First-principles data

Calculations on a (001)-oriented surface of W₂Mo in No. 63 (t_film = 8.9 Å) with DFT (r2SCAN) yield a mean distance to the nearest neighbour of 2.675 Å, a distance between the film's outermost nuclei of 6.588 Å and a shortest distance between two atoms of 2.672 Å.

With DFT (r2SCAN), we obtain for a (112̄0)-oriented surface of Cs₃RbNa₂As₂ in No. 156 (t_film = 8.1 Å) a mean distance to the nearest neighbour of 3.220 Å, a distance between the film's outermost nuclei of 7.582 Å and a shortest distance between two atoms of 2.871 Å.

Calculations on a (101) film of Au₂SiTe₄ (thickness: approx. 10 Å, indexing: ordered cell, substitution: S for outermost Te) with DFT (PBEsol) yield a mean distance to the nearest neighbour of 2.410 Å, a height between the outermost atoms of 8.230 Å and a distance from a replaced site to the nearest atom of the rest of the film of 2.086 Å.

With DFT (r2SCAN), we obtain for a (100)-oriented surface of SrAuP in No. 71 (t_film = 6.4 Å) a mean distance to the nearest neighbour of 2.648 Å, a distance between the film's outermost nuclei of 4.573 Å and a shortest distance between two atoms of 2.161 Å.

Calculations on a (0001)-oriented surface of Fe₄Co₃ in No. 166 (t_film = 17.0 Å) with DFT (r2SCAN) yield a mean distance to the nearest neighbour of 2.402 Å, a distance between the film's outermost nuclei of 16.16 Å and a shortest distance between two atoms of 2.334 Å.

With DFT (PBEsol), we obtain for a (10-10) film of TiCu₂ (about 7 Å thick, with cobalt in place of the outermost copper) a mean distance to the nearest neighbour of 2.406 Å, a height between the outermost atoms of 5.850 Å and a distance from a replaced site to the nearest atom of the rest of the film of 2.353 Å.

With DFT (r2SCAN), we obtain for a (100)-oriented surface of Ag₂In in No. 62 (t_film = 11.9 Å) a mean distance to the nearest neighbour of 2.873 Å, a distance between the film's outermost nuclei of 10.66 Å and a shortest distance between two atoms of 2.820 Å.

Calculations on a (101̄0)-oriented surface of CaNi₂ in No. 194 (t_film = 8.6 Å) with DFT (PBEsol) yield a mean distance to the nearest neighbour of 2.529 Å, a distance between the film's outermost nuclei of 7.702 Å and a shortest distance between two atoms of 2.318 Å.

Calculations on a (101̄1)-oriented surface of SrOs₂O₆ in No. 162 (t_film = 3.4 Å) with DFT (r2SCAN) yield a mean distance to the nearest neighbour of 1.888 Å, a distance between the film's outermost nuclei of 2.097 Å and a shortest distance between two atoms of 1.768 Å.

With DFT (r2SCAN), we obtain for the (100) surface of Sr6InAl in I4/mmm (11.4 Å film) a mean distance to the nearest neighbour of 3.567 Å, a distance between the film's outermost nuclei of 8.892 Å and a shortest distance between two atoms of 3.346 Å.

Calculations on a (111)-oriented surface of Hf₃Si in No. 221 (t_film = 4.9 Å) with DFT (r2SCAN) yield a mean distance to the nearest neighbour of 2.884 Å, a distance between the film's outermost nuclei of 2.368 Å and a shortest distance between two atoms of 2.884 Å.

With DFT (r2SCAN), we obtain for the (110) surface of CaIr2Sn2 in P4/nmm (8.7 Å film) a mean distance to the nearest neighbour of 2.684 Å, a distance between the film's outermost nuclei of 7.509 Å and a shortest distance between two atoms of 2.569 Å.

With DFT (r2SCAN), we obtain for a (100)-oriented surface of Nb₂Si in No. 140 (t_film = 6.1 Å) a mean distance to the nearest neighbour of 2.549 Å, a distance between the film's outermost nuclei of 4.604 Å and a shortest distance between two atoms of 2.546 Å.

With DFT (r2SCAN), we obtain for a (110)-oriented surface of Zr₄NS in No. 109 (t_film = 8.4 Å) a mean distance to the nearest neighbour of 2.264 Å, a distance between the film's outermost nuclei of 7.128 Å and a shortest distance between two atoms of 2.097 Å.

Calculations on a (110)-oriented surface of Ru₂PtNiAl₄ in No. 99 (t_film = 6.4 Å) with DFT (r2SCAN) yield a mean distance to the nearest neighbour of 2.504 Å, a distance between the film's outermost nuclei of 4.467 Å and a shortest distance between two atoms of 2.370 Å.

With DFT (r2SCAN), we obtain for the (101) surface of Sc5Ru4In in P4/mmm (12.6 Å film) a mean distance to the nearest neighbour of 2.683 Å, a distance between the film's outermost nuclei of 11.69 Å and a shortest distance between two atoms of 2.518 Å.

Calculations on the (100) surface of NiHfAs2 in P4/nmm (3.8 Å film) with DFT (r2SCAN) yield a mean distance to the nearest neighbour of 2.404 Å, a distance between the film's outermost nuclei of 3.115 Å and a shortest distance between two atoms of 2.228 Å.

Calculations on a (001)-oriented surface of Ti₂Cr₂C₃ in No. 12 (t_film = 9.6 Å) with DFT (r2SCAN) (remark: doubtful) yield a mean distance to the nearest neighbour of 1.981 Å and a distance between the film's outermost nuclei of 8.119 Å.

With DFT (r2SCAN), we obtain for a (100)-oriented surface of WMo₈ in No. 139 (t_film = 9.4 Å) a mean distance to the nearest neighbour of 2.635 Å, a distance between the film's outermost nuclei of 7.564 Å and a shortest distance between two atoms of 2.607 Å.

With hybrid DFT (HSE06), we obtain for a (010)-oriented surface of Ag₂AuGaF₆ in No. 12 (t_film = 17.1 Å) a mean distance to the nearest neighbour of 1.992 Å, a distance between the film's outermost nuclei of 15.84 Å and a shortest distance between two atoms of 1.864 Å.

Calculations on a (001)-oriented surface of AlSiP₃ in No. 62 (t_film = 12.1 Å) with hybrid DFT (HSE06) yield a mean distance to the nearest neighbour of 2.239 Å, a distance between the film's outermost nuclei of 10.78 Å and a shortest distance between two atoms of 2.105 Å.

Calculations on a (101̄0)-oriented surface of YCu₃Ga₂ in No. 194 (t_film = 10.6 Å) with DFT (r2SCAN) yield a mean distance to the nearest neighbour of 2.502 Å, a distance between the film's outermost nuclei of 9.452 Å and a shortest distance between two atoms of 2.317 Å.

Calculations on the (11-20) surface of HgZn2Te3 in P3m1 (6.6 Å film) with DFT (r2SCAN) yield a mean distance to the nearest neighbour of 2.637 Å, a distance between the film's outermost nuclei of 5.122 Å and a shortest distance between two atoms of 2.590 Å.

Calculations on a (010)-oriented surface of ordered Ta₀.₆Nb₀.₄C in No. 71 (t_film = 8.9 Å) with DFT (r2SCAN) yield a mean distance to the nearest neighbour of 2.131 Å, a distance between the film's outermost nuclei of 6.803 Å and a shortest distance between two atoms of 2.033 Å.